HSE06 run on near-interface regular Al–O bond, a-Al2O3 on a-InGa3Zn2O8, 0.8 Å into the amorphous Al2O3 from interface 2, total charge 0, reaction: Al-O + H2 → Al-H + H-O (remark: one path at one site in one model; not checked against measurements) finished: energy of the initial state relative to the neutral site alone and H2 in the gas = 1.03 eV, energy of the transition state relative to the neutral site alone and H2 in the gas = 1.34 eV, energy of the final state relative to the neutral site alone and H2 in the gas = 1.15 eV
rev-vdW-DF2 run on alpha-cristobalite SiO2 (101) surface carrying 4.9 × 10¹⁴ single silanols/cm², band of the O-H stretch of hydrogen-bonded OH bonded to Si (the lower in wavenumber of 2 such; one mode per cell) at the reacting site after the step O-H* + HfCp(NMe2)3 → O-Hf(C5H5)(NMe2)2* + HNMe2, A_cell = 1.6 nm² (remark: the product may have lower forms) finished: mean length of the stretching bonds = 1.041 Å
r²SCAN run on amorphous In-Ga-Zn oxide (In:Ga:Zn = 2:1:1), O atom (bonded to 4 In; 3.43 Å from the defect) at an O vacancy holding one H (charge +1; as H on metal; the missing O was bonded to 3 In and 1 Ga; nearest metals In at 2.0 Å, Ga at 2.0 Å, In at 2.7 Å, In at 3.3 Å and Ga at 3.6 Å) (remark: such values missed their lab check; a learned potential made the glass) finished: quadrupole coupling C_Q of ¹⁷O = 3.77 MHz, field-gradient asymmetry η = 0.22
r2SCAN + Landauer transport run on hcp Ru(0001) / D513 Pd2Al3(11-20) junction, listed bottom to top, 12:2 surface-cell match, strain ≤ 2.4%, close-packed rows parallel (remark: this method missed its lab check on sharp joins of pure metals; an idealized interface) finished: specific resistance = 2.37 fΩ m², mean electron reflection probability (incident from the lower Ru) = 83.4 %, mean electron reflection probability (incident from the upper Pd2Al3) = 48.8 %, Landauer conductance per area = 0.2790 ×10¹⁵ S/m²
BEEF-vdW on rescaled rev-vdW-DF2 geometries run on substitutional Mg at a site 3.7 Å below the Cu(110) surface (remark: the same calculation in rev-vdW-DF2 missed its lab check on pure metals) finished: substitution energy (Mg taken from solid Mg, Cu returned to solid Cu) = -0.12 eV
LAK on r2SCAN geometries run on non-crystalline In–Ga–Zn oxide with [In]:[Ga]:[Zn] = 2:1:3, O atom (bonded to 2 In and 2 Zn; 3.03 Å from the defect) at interstitial H (charge -1; as H on metal; nearest metals In at 1.8 Å, In at 2.5 Å, In at 2.9 Å, In at 3.2 Å and Zn at 3.3 Å) (remark: such values missed their lab check; a learned potential made the glass; usually not the lowest form at this charge) finished: quadrupole coupling C_Q of ¹⁷O = 1.92 MHz
optB88-vdW//rev-vdW-DF2 run on CH3C(CH2)CH3(ads) on Ru(10-11) (remark: the same calculation in rev-vdW-DF2 missed its lab check) finished: adsorption energy (negative if bound) = -1.48 eV, formation energy (against CH4(g) and H2(g)) = 1.79 eV
r²SCAN run on ZnO (wurtzite), Mg content 25% of all cation sites, Mg in alternate (0001) layers only, Zn36Mg12O48 periodic cell, no epitaxial constraint, relaxed lattice, free of domain walls (remark: not checked against measurements) finished: piezoelectric constant e33 = 1.35 C/m², piezoelectric constant e31 = -0.62 C/m², piezoelectric constant e15 = -0.47 C/m², piezoelectric constant e31,f of a clamped film = -1.33 C/m²
LAK + Boltzmann transport run on Cl/Mo(100) (bcc) with one Cl adatom per cell, surface unit cell of area 159 Å² (remark: the same calculation in r2SCAN missed its lab check; the bare face reconstructs in this cell) finished: diffuseness 1 - p of electron scattering (share of drift momentum lost, 0 if specular) = 0.681, added resistivity times thickness per surface of a thick film = 9.15 μΩ cm nm, diffuse-scattering cross-section per defect = 7.6 Å², rise in resistivity times thickness over the clean surface's, scaled to one defect per nm² = 1.03 μΩ cm nm
PBE0-D3(BJ)//ωB97X-D3(BJ) run on gaseous MgClI, name: chloroiodomagnesium finished: vertical ionization energy = 9.87 eV
RPBE ΔSCF on r2SCAN+rVV10 geometries run on pristine Rh(111), Cl atom (bonded to 3 Rh of the surface; one of 2 alike) of reacted Si2Cl6 (split into 2 × Cl2Si (on Rh) and 2 × Cl (on Rh)), adsorption density 1.01 nm⁻² (remark: not checked against measurements; other products may be lower) finished: core-level Cl 2p3/2 binding-energy shift (relative to Cl bonded to Si in gaseous Si2Cl6, after adding the adsorbate-free surface's work function) = -2.82 eV
optB88-vdW//rev-vdW-DF2 run on Ir(MeCp)(chd) adsorbed on Ir(111) precovered with 5.6 CO per nm², 1.61 nm² cell, chd: 1,3-cyclohexadiene (remark: the same calculation in rev-vdW-DF2 missed its lab check on clean surfaces; includes a transfer of charge that depends on the cell, and is probably overstated; it binds differently on the clean surface) finished: change in adsorption energy from the clean surface (positive if weaker) = 0.03 eV
r2SCAN+rVV10 run on slab model of the monoclinic HfO2 (111) surface (P21/c, free-standing, 5 cation layers), after adsorption of 3 NH3 per 49 Å² on each of the two surfaces (remark: not checked against measurements; sensitive to the arrangement of H; the k-mesh can miss a band edge) finished: ionisation energy (mean of both faces) = 4.46 eV, electron affinity (mean of both faces) = 0.66 eV, calculated band gap (counting any surface states) = 3.81 eV
r2SCAN+rVV10 run on HfO2 (polar orthorhombic Pca2₁) doped with Sm on 12.5% of the cation sublattice and charge-balanced by vacancies on 3.12% of O sites, zero pressure, single Hf28Sm4O62 SQS realization, lowest switching path found with all atoms free to move independently, 32 f.u. (remark: 4f levels left out) finished: volume per cation site (at the transition state) = 34.37 Å³, calculated band gap (at the transition state) = 4.11 eV
ωB97X-D3(BJ) run on gaseous PCl2(SH)⁻, doublet, anion of: dichloro(sulfanyl)phosphine finished: zero-point energy = 0.328 eV, lowest harmonic wavenumber = 89 cm-1, highest harmonic wavenumber = 2744 cm-1
PW6B95-D3(BJ)//ωB97X-D3(BJ) run on gas-phase conversion of HfCl4 to Hf(SiCl3)Cl3 via silylation by SiHCl3 with release of HCl (remark: not checked against measurements) finished: reaction enthalpy at 298 K = 185.3 kJ/mol